Crystal, Case, Functional, Remark, Result
"Si(OH)₃–NHBH₂ + H2O (aqueous Si–N cleavage, SiBN cluster model)", "model with 3 extra explicit waters, reacting associatively in pure water", ωB97M-V/C-PCM//B3LYP-D4, this method missed its lab check; the change with temperature is unreliable; ωB97M-V's Si-N barriers are far below those from measured etch rates, per-bond log10 TST rate (rate in s⁻¹) in water alone at T = 80 °C -6.1; per-bond log10 TST rate (rate in s⁻¹) in water alone at T = 160 °C -4.3
pristine NiSi(010) in the Pnma setting with b as the smallest lattice parameter, "surface Si atom (bonded to 4 Ni and Si, and to O of the adsorbate; level with the adsorbate-free surface's top heavy atom) beside intact adsorbed WOCl4, at a coverage of 0.89/nm²", PBEsol ΔSCF on r2SCAN+rVV10 geometries, "its lab check passed, but had no case like this; the thin slab distorts; the surface is metastable, as it has a lower form; at best metastable, as a reacted form is lower", BE(Si 2p3/2) relative to the Fermi edge with single-line experimental calibration 100.03 eV; EB(Si 2p3/2) − EB(substrate Si 2p3/2) 0.26 eV